DFT results

We ran PBEsol on In4P3As on +0.5%-strained Ga3InAs4 (cation first, with Se–Zn pairs) and found that its size of the barrier's strain is 2.27 %.